Calculated properties

With transition-state theory with Eckart tunneling on CCSD(T)//ωB97X-D3(BJ), we obtain for the homogeneous gas-phase protolytic reaction between MoO(OH)Cl₃ and H₂O producing MoO(OH)₂Cl₂ and HCl (remark: the same calculation in ωB97M-V missed its lab check on rates; its basis overbinds saddles with such heavy atoms, so the barrier is probably too low) a log10 of the rate constant in cm³ molecule⁻¹ s⁻¹ (100 °C, high-pressure limit) of -15.0, a log10 of the rate constant in cm³ molecule⁻¹ s⁻¹ (200 °C, high-pressure limit) of -14.8, a log10 of the rate constant in cm³ molecule⁻¹ s⁻¹ (300 °C, high-pressure limit) of -14.7 and a log10 of the rate constant in cm³ molecule⁻¹ s⁻¹ (400 °C, high-pressure limit) of -14.5. Calculations on (0001)-oriented wurtzite Al₀.₈₆Sc₀.₁₄N between short-circuited nitrogen-terminated VN(111) electrodes (8 cation layers, cation-ordered alloy with the minority species in zigzag chains, rocksalt-structured VN strained into lattice match with the film, sharp-interface monodomain model, layers indexed from the interface at the tail of P) with r²SCAN+rVV10 (remark: not checked against measurements; an electrode reconstructed) yield an out-of-plane polar cation-anion offset in cation plane 1 of 0.52 Å, an out-of-plane polar cation-anion offset in cation plane 2 of 0.55 Å, an out-of-plane polar cation-anion offset in cation plane 3 of 0.56 Å, an out-of-plane polar cation-anion offset in cation plane 4 of 0.56 Å, an out-of-plane polar cation-anion offset in cation plane 5 of 0.56 Å and an out-of-plane polar cation-anion offset in cation plane 6 of 0.56 Å. Calculations on the gas-phase protolysis Rh(EtCp)(cod) + HI → Rh(cod)I + EtCpH (EtCpH: 1-ethylcyclopentadiene, cod: 1,5-cyclooctadiene) with ωB97X-D3(BJ) yield a Rh-C distance (reacting bond in the first reactant) of 2.21 Å, a Rh-C Mayer bond order (reacting bond in the first reactant) of 1.80, a Hirshfeld charge on the Rh in the first reactant of 0.35 e, a H-I distance (reacting bond in the second reactant) of 1.61 Å and a H-I Mayer bond order (reacting bond in the second reactant) of 0.99. Calculations on S on the Zn site in zincblende zinc(II) sulfide (charge +2, Cs symmetry, local vibrational mode: the 2nd highest of 3 found about its light atoms, mainly a stretch of S-S) with r²SCAN (remark: the structure may be metastable in r2SCAN; the ground state's spin is unsure; the defect has a further local mode, which wasn't calculated; less sure, as it changed much with one k-point) yield a share of the mode's kinetic energy (on the defect's S) of 0.49, a share of the mode's kinetic energy (on an S 2.12 Å from the defect's S) of 0.47 and an angle of the motion from a ⟨110⟩ direction (for the defect's S) of 12 degrees. With r²SCAN with a full core hole, we obtain for an O atom (neighbours Zn at 1.95 Å (which has 4 O), Zn at 1.99 Å (5 O), Zn at 2.06 Å (5 O), In at 2.16 Å (6 O)) in amorphous In-Ga-Zn-O (In:Ga:Zn = 1:1:2) (quenched structure 6, no defects, broadening of 1 eV, energy axis shifted so the ZnO peak matches experiment) (remark: not checked against measurements; a learned potential made the glass) a peak cross-section of the O K-edge absorption (1st of 4 peaks) of 1.14 Mb, a peak cross-section of the O K-edge absorption (2nd of 4 peaks) of 0.62 Mb, a peak cross-section of the O K-edge absorption (3rd of 4 peaks) of 0.71 Mb and a peak cross-section of the O K-edge absorption (4th of 4 peaks) of 0.75 Mb. With r²SCAN, we obtain for an O atom (bonded to 2 Ga and 1 Zn; 3.09 Å from the defect) at an O vacancy (charge 0; the missing O was bonded to 2 Ga and 1 Zn; nearest metals Ga at 1.5 Å, Ga at 1.6 Å, Zn at 1.9 Å, Ga at 3.5 Å and Zn at 3.5 Å) in amorphous In-Ga-Zn-O (In:Ga:Zn = 1:3:2) (remark: such values missed their lab check; a learned potential made the glass) a quadrupole coupling C_Q of ¹⁷O of 4.75 MHz and a field-gradient asymmetry η of 0.23. With LAK + Landauer transport, we obtain for F at the Σ11 (113)[11̄0] STGB in fcc Al (Al-site substitution, solute areal density 7.56 nm⁻²) (remark: the same calculation in r2SCAN missed its lab check on pure metals' clean boundaries; the solute changed the boundary's structure; may not be converged) a specific resistance added to the clean boundary's of 0.596 fΩ m², a specific resistance of 0.957 fΩ m², a mean electron reflection probability of 57.4 % and a Landauer conductance per area of 0.6000 ×10¹⁵ S/m². Calculations on the reaction Hf-N + HCl → Hf-Cl + H-N of one molecule with one Hf-N bond in amorphous phase of Hf₂Si₂O₅N₂ (at one 2.06 Å bond picked for a low product, with the attacked Hf bonded to 5 O and 1 N, and the leaving N to 1 Si and 2 Hf at angles of 100° and 120° to the bond, before the molecule comes) with r²SCAN+rVV10 (remark: a learned potential made the glass) yield a Bader charge of the attacked Hf of 2.60 e and a Bader charge of the leaving N of -1.96 e. With r²SCAN+rVV10, we obtain for Re/1T-SnS₂ monolayer (single adatom) (remark: this method missed its lab check on metal adatoms; a lower site may have been missed; may depend on the cell and k-mesh; one such structure, met by chance) an adsorption energy from the free atom, once it has entered or rearranged the surface of -5.244 eV. With ωB97M-V/SMD//B3LYP-D4, we obtain for the first transition state in the aqueous cleavage of the W-O bond of WO2(OH)-OWO2OH (a cluster model of WO3) by H3PO4 (6 further explicit waters, etchant at 1 mol/L, a path on which the metal first binds the new group; at this point: W-O forms) a W-O Wiberg bond order (bond to the leaving group) of 0.83, an intrinsic atomic orbital charge on the central W of 2.11 e, an intrinsic atomic orbital charge on the leaving O of -0.81 e and a W-O Wiberg bond order (forming bond) of 0.04. With PBEsol on HSE06 geometries, we obtain for the complex formed by La-site Y and La-site Sr in A-type lanthanum(III) oxide (charge 0, spin 1/2, about C1 symmetry, nucleus: O with 1 Y at 2.42 Å, 1 O at 2.49 Å, 3 La at 2.66 to 2.93 Å and 1 Sr at 2.72 Å, with the most spin) (remark: a lower, rearranged state exists) an isotropic ¹⁷O hyperfine coupling a of -27.9 MHz, an axial ¹⁷O hyperfine coupling b (A∥ = a + 2b) of -68.3 MHz, a quadrupole coupling eQVzz/h of ¹⁷O of -7.88 MHz and a net spin on the atom (in its Voronoi cell) of 0.477 electrons. Calculations on the complex formed by Al-site Sc and Al-site Ge in wurtzite aluminum nitride in P6₃mc (charge 0, spin 1/2, about C1 symmetry, nucleus: N with 3 Al at 1.88 to 1.91 Å and 1 Ge at 1.93 Å, 1.93 Å from the atom with the most spin) with DD-PBE0 on HSE06 geometries (remark: this charge is never the stable one) yield an isotropic ¹⁴N hyperfine coupling a of 43.8 MHz, an axial ¹⁴N hyperfine coupling b (A∥ = a + 2b) of 3.49 MHz, a quadrupole coupling eQVzz/h of ¹⁴N of 1.71 MHz and a net spin on the atom (in its Voronoi cell) of 0.086 electrons.